DFT results

BaYZn2Ge2 [P6_3/mmc, no. 194] | r²SCAN | ω_p 2.85 eV | rms Fermi velocity ⟨v_F²⟩^(1/2) 4.47 ×10⁵ m/s | figure of merit ρ_0λ 28.9 ×10⁻¹⁶ Ω m² | smallest intraband plasma frequency 1.60 eV | max. plasma freq. 3.30 eV | ρλ product along the best axis 22.0 ×10⁻¹⁶ Ω m²
La2Y2Si2O [I4/mmm, no. 139] | r²SCAN | ω_p 2.41 eV | rms Fermi velocity ⟨v_F²⟩^(1/2) 3.55 ×10⁵ m/s | figure of merit ρ_0λ 32.0 ×10⁻¹⁶ Ω m² | smallest intraband plasma frequency 1.83 eV | max. plasma freq. 2.65 eV | ρλ product along the best axis 27.5 ×10⁻¹⁶ Ω m²
TiGeSb [P4/nmm] | r²SCAN | ω_p 4.04 eV | rms Fermi velocity ⟨v_F²⟩^(1/2) 5.38 ×10⁵ m/s | figure of merit ρ_0λ 17.2 ×10⁻¹⁶ Ω m² | smallest intraband plasma frequency 2.34 eV | max. plasma freq. 4.66 eV | ρλ product along the best axis 13.0 ×10⁻¹⁶ Ω m²
La6Pt2Sn [Immm, no. 71] | r²SCAN | ω_p 1.97 eV | rms Fermi velocity ⟨v_F²⟩^(1/2) 2.27 ×10⁵ m/s | figure of merit ρ_0λ 31.3 ×10⁻¹⁶ Ω m² | smallest intraband plasma frequency 1.79 eV | max. plasma freq. 2.27 eV | ρλ product along the best axis 25.2 ×10⁻¹⁶ Ω m²
La3Ag2Sn4 [C2/m, no. 12] | r²SCAN | ω_p 2.62 eV | rms Fermi velocity ⟨v_F²⟩^(1/2) 4.56 ×10⁵ m/s | figure of merit ρ_0λ 34.4 ×10⁻¹⁶ Ω m² | smallest intraband plasma frequency 2.16 eV | max. plasma freq. 2.88 eV | ρλ product along the best axis 28.4 ×10⁻¹⁶ Ω m²
Nb2MoSn [P4_2/mmc, no. 131] | r²SCAN | ω_p 2.37 eV | rms Fermi velocity ⟨v_F²⟩^(1/2) 2.85 ×10⁵ m/s | figure of merit ρ_0λ 28.3 ×10⁻¹⁶ Ω m² | smallest intraband plasma frequency 2.31 eV | max. plasma freq. 2.49 eV | ρλ product along the best axis 26.0 ×10⁻¹⁶ Ω m²
La4PtSn3 [Pmm2, no. 25] | r²SCAN | ω_p 2.35 eV | rms Fermi velocity ⟨v_F²⟩^(1/2) 3.17 ×10⁵ m/s | figure of merit ρ_0λ 30.8 ×10⁻¹⁶ Ω m² | smallest intraband plasma frequency 1.18 eV | max. plasma freq. 3.07 eV | ρλ product along the best axis 18.7 ×10⁻¹⁶ Ω m²
Ti3Zn2Ga2 [Cmmm, no. 65] | r²SCAN | ω_p 2.46 eV | rms Fermi velocity ⟨v_F²⟩^(1/2) 2.66 ×10⁵ m/s | figure of merit ρ_0λ 23.3 ×10⁻¹⁶ Ω m² | smallest intraband plasma frequency 1.91 eV | max. plasma freq. 3.22 eV | ρλ product along the best axis 14.2 ×10⁻¹⁶ Ω m²
Hf2NiN [Cmcm, no. 63] | r²SCAN | ω_p 4.61 eV | rms Fermi velocity ⟨v_F²⟩^(1/2) 5.01 ×10⁵ m/s | figure of merit ρ_0λ 12.6 ×10⁻¹⁶ Ω m² | smallest intraband plasma frequency 2.20 eV | max. plasma freq. 5.69 eV | ρλ product along the best axis 8.42 ×10⁻¹⁶ Ω m²
VCoRhZn [F-43m, no. 216] | r²SCAN | ω_p 1.99 eV | rms Fermi velocity ⟨v_F²⟩^(1/2) 2.17 ×10⁵ m/s | figure of merit ρ_0λ 28.6 ×10⁻¹⁶ Ω m²
ζ-Fe2N-type W2C | r²SCAN | ω_p 4.91 eV | rms Fermi velocity ⟨v_F²⟩^(1/2) 4.99 ×10⁵ m/s | figure of merit ρ_0λ 11.0 ×10⁻¹⁶ Ω m² | smallest intraband plasma frequency 4.25 eV | max. plasma freq. 5.24 eV | ρλ product along the best axis 9.72 ×10⁻¹⁶ Ω m²
Co2PdPt6 [C2/m, no. 12] | r²SCAN | ω_p 4.19 eV | rms Fermi velocity ⟨v_F²⟩^(1/2) 3.31 ×10⁵ m/s | figure of merit ρ_0λ 10.8 ×10⁻¹⁶ Ω m² | smallest intraband plasma frequency 4.02 eV | max. plasma freq. 4.39 eV | ρλ product along the best axis 9.66 ×10⁻¹⁶ Ω m²
Fe3Co5 [R-3m] | r²SCAN | ω_p 7.00 eV | rms Fermi velocity ⟨v_F²⟩^(1/2) 5.36 ×10⁵ m/s | figure of merit ρ_0λ 7.83 ×10⁻¹⁶ Ω m² | smallest intraband plasma frequency 7.00 eV | max. plasma freq. 7.01 eV | ρλ product along the best axis 7.68 ×10⁻¹⁶ Ω m²
Ce2Pt2In [P4/mbm, no. 127] | r²SCAN | ω_p 2.22 eV | rms Fermi velocity ⟨v_F²⟩^(1/2) 1.89 ×10⁵ m/s | figure of merit ρ_0λ 22.9 ×10⁻¹⁶ Ω m² | smallest intraband plasma frequency 2.04 eV | max. plasma freq. 2.53 eV | ρλ product along the best axis 19.4 ×10⁻¹⁶ Ω m²
Ti8Ta2Nb [C2/m, no. 12] | r²SCAN | ω_p 2.84 eV | rms Fermi velocity ⟨v_F²⟩^(1/2) 2.09 ×10⁵ m/s | figure of merit ρ_0λ 14.1 ×10⁻¹⁶ Ω m² | smallest intraband plasma frequency 2.66 eV | max. plasma freq. 2.98 eV | ρλ product along the best axis 13.7 ×10⁻¹⁶ Ω m²
Cu4AgZn5 [P4/mmm] | r²SCAN | ω_p 8.82 eV | rms Fermi velocity ⟨v_F²⟩^(1/2) 12.9 ×10⁵ m/s | figure of merit ρ_0λ 8.33 ×10⁻¹⁶ Ω m² | smallest intraband plasma frequency 8.14 eV | max. plasma freq. 9.14 eV | ρλ product along the best axis 7.65 ×10⁻¹⁶ Ω m²
PdAl4Si [I4_1/amd, no. 141] | r²SCAN | ω_p 3.89 eV | rms Fermi velocity ⟨v_F²⟩^(1/2) 6.30 ×10⁵ m/s | figure of merit ρ_0λ 21.8 ×10⁻¹⁶ Ω m² | smallest intraband plasma frequency 3.87 eV | max. plasma freq. 3.93 eV | ρλ product along the best axis 21.8 ×10⁻¹⁶ Ω m²
Mg2ZrN2 [P-3m1, no. 164] | r2SCAN+rVV10 | ω_p 4.01 eV | rms Fermi velocity ⟨v_F²⟩^(1/2) 6.01 ×10⁵ m/s | figure of merit ρ_0λ 20.7 ×10⁻¹⁶ Ω m² | smallest intraband plasma frequency 1.96 eV | max. plasma freq. 4.71 eV | ρλ product along the best axis 15.7 ×10⁻¹⁶ Ω m²
LaNiAuGe2 [I-4m2, no. 119] | r²SCAN | ω_p 4.89 eV | rms Fermi velocity ⟨v_F²⟩^(1/2) 6.42 ×10⁵ m/s | figure of merit ρ_0λ 13.6 ×10⁻¹⁶ Ω m² | smallest intraband plasma frequency 4.28 eV | max. plasma freq. 5.91 eV | ρλ product along the best axis 9.77 ×10⁻¹⁶ Ω m²
WMoBe4 [P-3m1] | r²SCAN | ω_p 3.59 eV | rms Fermi velocity ⟨v_F²⟩^(1/2) 4.01 ×10⁵ m/s | figure of merit ρ_0λ 16.8 ×10⁻¹⁶ Ω m² | smallest intraband plasma frequency 3.20 eV | max. plasma freq. 4.27 eV | ρλ product along the best axis 12.4 ×10⁻¹⁶ Ω m²
La3Ni2Ag4 [C2/m, no. 12] | r²SCAN | ω_p 3.29 eV | rms Fermi velocity ⟨v_F²⟩^(1/2) 3.82 ×10⁵ m/s | figure of merit ρ_0λ 18.6 ×10⁻¹⁶ Ω m² | smallest intraband plasma frequency 3.05 eV | max. plasma freq. 3.66 eV | ρλ product along the best axis 15.3 ×10⁻¹⁶ Ω m²
Nb2PdSe2S4 [C2/m, no. 12] | r2SCAN+rVV10 | ω_p 2.14 eV | rms Fermi velocity ⟨v_F²⟩^(1/2) 4.75 ×10⁵ m/s | figure of merit ρ_0λ 54.0 ×10⁻¹⁶ Ω m² | smallest intraband plasma frequency 0.45 eV | max. plasma freq. 3.51 eV | ρλ product along the best axis 20.8 ×10⁻¹⁶ Ω m²
YCoIn4Ga [P4/mmm, no. 123] | r²SCAN | ω_p 4.52 eV | rms Fermi velocity ⟨v_F²⟩^(1/2) 7.24 ×10⁵ m/s | figure of merit ρ_0λ 18.3 ×10⁻¹⁶ Ω m² | smallest intraband plasma frequency 3.58 eV | max. plasma freq. 4.93 eV | ρλ product along the best axis 15.7 ×10⁻¹⁶ Ω m²
Rb3In2Bi3 [Cmcm, no. 63] | r2SCAN+rVV10 | ω_p 0.46 eV | rms Fermi velocity ⟨v_F²⟩^(1/2) 2.61 ×10⁵ m/s | figure of merit ρ_0λ 683 ×10⁻¹⁶ Ω m² | smallest intraband plasma frequency 0.29 eV | max. plasma freq. 0.58 eV | ρλ product along the best axis 435 ×10⁻¹⁶ Ω m²
Pt5Cu6Au [Cmmm] | r²SCAN | ω_p 6.00 eV | rms Fermi velocity ⟨v_F²⟩^(1/2) 6.37 ×10⁵ m/s | figure of merit ρ_0λ 9.44 ×10⁻¹⁶ Ω m² | smallest intraband plasma frequency 5.32 eV | max. plasma freq. 6.51 eV | ρλ product along the best axis 8.05 ×10⁻¹⁶ Ω m²
ordered Au7Sn0.5Ge0.5 [Amm2, no. 38] | r²SCAN | ω_p 5.93 eV | rms Fermi velocity ⟨v_F²⟩^(1/2) 9.10 ×10⁵ m/s | figure of merit ρ_0λ 13.5 ×10⁻¹⁶ Ω m² | smallest intraband plasma frequency 5.82 eV | max. plasma freq. 5.99 eV | ρλ product along the best axis 12.7 ×10⁻¹⁶ Ω m²
BaMgRu2Ge2 [P4mm] | r²SCAN | ω_p 2.10 eV | rms Fermi velocity ⟨v_F²⟩^(1/2) 2.56 ×10⁵ m/s | figure of merit ρ_0λ 34.7 ×10⁻¹⁶ Ω m² | smallest intraband plasma frequency 1.85 eV | max. plasma freq. 2.21 eV | ρλ product along the best axis 34.5 ×10⁻¹⁶ Ω m²
Sc3ZrSb4 [Cmmm, no. 65] | r2SCAN+rVV10 | ω_p 3.63 eV | rms Fermi velocity ⟨v_F²⟩^(1/2) 6.40 ×10⁵ m/s | figure of merit ρ_0λ 24.1 ×10⁻¹⁶ Ω m² | smallest intraband plasma frequency 3.55 eV | max. plasma freq. 3.67 eV | ρλ product along the best axis 23.5 ×10⁻¹⁶ Ω m²
CsCuSbSe3 [P2_1/m, no. 11] | r2SCAN+rVV10 | ω_p 1.55 eV | rms Fermi velocity ⟨v_F²⟩^(1/2) 2.18 ×10⁵ m/s | figure of merit ρ_0λ 49.5 ×10⁻¹⁶ Ω m² | smallest intraband plasma frequency 0.47 eV | max. plasma freq. 1.88 eV | ρλ product along the best axis 30.3 ×10⁻¹⁶ Ω m²
CaTi2Ir3 [P4/mmm] | r²SCAN | ω_p 3.80 eV | rms Fermi velocity ⟨v_F²⟩^(1/2) 4.34 ×10⁵ m/s | figure of merit ρ_0λ 16.0 ×10⁻¹⁶ Ω m² | smallest intraband plasma frequency 3.21 eV | max. plasma freq. 4.76 eV | ρλ product along the best axis 9.21 ×10⁻¹⁶ Ω m²
Hf6ZnGa [P4/mmm, no. 123] | r²SCAN | ω_p 3.51 eV | rms Fermi velocity ⟨v_F²⟩^(1/2) 3.24 ×10⁵ m/s | figure of merit ρ_0λ 14.3 ×10⁻¹⁶ Ω m² | smallest intraband plasma frequency 3.44 eV | max. plasma freq. 3.64 eV | ρλ product along the best axis 14.0 ×10⁻¹⁶ Ω m²
RbCaRu2O8 [P-3m1, no. 164] | r²SCAN | ω_p 0.58 eV | rms Fermi velocity ⟨v_F²⟩^(1/2) 0.60 ×10⁵ m/s | figure of merit ρ_0λ 93.4 ×10⁻¹⁶ Ω m² | smallest intraband plasma frequency 0.39 eV | max. plasma freq. 0.65 eV | ρλ product along the best axis 74.1 ×10⁻¹⁶ Ω m²